Calculated properties

crystal	symmetry	case	functional	remark	formation energy with Fermi level in mid gap [eV]
ZnGeAsP	Cc	Al on Ge's site, in the growth that favours it most	r2SCAN with HSE06 band edges	-	-0.17
β-gallia	#12	B dopant on a Ga site (BGa), 4i site at (0.09, 0, 0.29), under the growth conditions most favorable for the defect	r2SCAN with HSE06 band edges	-	1.03
BaZnGaF7	#14	Ga-on-Zn antisite defect (GaZn), growth conditions most conducive to defect formation	r2SCAN with HSE06 band edges	further charges may be stable	-1.16
t-zirconium oxide	-	O interstitial (O_i), growth conditions most conducive to defect formation	r2SCAN with HSE06 band edges	-	2.20
Ga4As3P	#215	As-on-P antisite defect (AsP), growth conditions most conducive to defect formation	r2SCAN with HSE06 band edges	-	-0.03
Ba2CaAl2P4	C2/m	Ca on Ba's site, in the growth that favours it most	r2SCAN+rVV10 with HSE06 band edges	-	0.43
alpha-lead monoxide	-	Bi dopant on a Pb site (BiPb), growth conditions most conducive to defect formation	r2SCAN+rVV10 with HSE06 band edges	further charges may be stable	-0.15
InAsS3	Pnma	F on S's site, site 4c at 0.0 0.25 0.88, in the growth that favours it most	r2SCAN+rVV10 with HSE06 band edges	further charges may be stable	-0.16
Ge3F8	#14	H in an interstitial position (H_i), growth conditions most conducive to defect formation	r2SCAN+rVV10 with HSE06 band edges	-	1.39
Mg5CdO6	#12	Mg vacancy (VMg), 4h position, fractional coordinates 0, 0.17, 0.5, optimal growth conditions for forming this defect	r2SCAN with HSE06 band edges	further charges may be stable	0.84
AlVO4	P-1	N on O's site, site 2i at 0.16 0.37 0.67, in the growth that favours it most	r2SCAN with HSE06 band edges	further charges may be stable	3.99
SrCu2O4	I41/a	Sr vacancy, in equilibrium with the phases into which the crystal would decompose	r2SCAN with HSE06 band edges	further charges may be stable	5.36
Sr4Ta2O9	#176	Li dopant on a Sr site (LiSr), 4f (1/3, 2/3, z) with z = 0.14, growth limit where the defect's ΔH_f is lowest	r2SCAN with HSE06 band edges	further charges may be stable	0.68
Y3O4Br	#63	Br-on-O antisite defect (BrO), 4c site (0, 0.57, 0.25), most favorable growth conditions for this defect	r2SCAN with HSE06 band edges	further charges may be stable	-0.05
C4H6N8S2	#14	O dopant on a N site (ON), Wyckoff position 4e at (0.07, 0.72, 0.49), chemical potentials fixed by the host's decomposition products	r2SCAN+rVV10 with HSE06 band edges	-	0.23
chalcopyrite ZnSnP2	I-42d	C on P's site, in the growth that favours it most	r2SCAN with HSE06 band edges	-	2.26
zirconium trisulphide (ZrS3)	#63	F dopant on a S site (FS), 4c site (0, 0.72, 0.25), most favorable growth conditions for this defect	r2SCAN+rVV10 with HSE06 band edges	-	1.12
SrCF	#12	F vacancy (VF), growth conditions most conducive to defect formation	r2SCAN with HSE06 band edges	-	-0.84
TlHCO2	Pnna	H vacancy, in equilibrium with the phases into which the crystal would decompose	r2SCAN with HSE06 band edges	-	0.90
InAlP2	#122	P-on-Al antisite defect (PAl), growth conditions most conducive to defect formation	r2SCAN with HSE06 band edges	-	1.70
CuMg2AlSe4	#121	Cu vacancy (VCu), growth conditions most conducive to defect formation	r2SCAN with HSE06 band edges	further charges may be stable	-0.04
CuPt-ordered GaAlAs2	-	Ga vacancy (VGa), growth conditions most conducive to defect formation	r2SCAN with HSE06 band edges	further charges may be stable	2.80
Ag2GaBO4	#82	Sr dopant on an Ag site (SrAg), lattice site 2a (0 0 0), host decomposition products as atomic reservoirs	r2SCAN with HSE06 band edges	further charges may be stable	1.46
strontium cyanate (SrC2O2N2)	#161	Y dopant on a Sr site (YSr), in equilibrium with the host's decomposition products	r2SCAN with HSE06 band edges	-	0.79